Compound	Space group	System	Theory	MLIP adsorption energy of H (MLIP-relaxed structure, no DFT relaxation) [eV]	MLIP adsorption energy of N (MLIP-relaxed structure, no DFT relaxation) [eV]	Adsorption energy of H relative to that of N from a machine-learned potential, on a structure relaxed with that potential rather than DFT [eV]
Zr$_3$N	Pnma	(010) surface	learned potential, on a structure that it relaxed and DFT didn't	-1.05	-3.34	2.29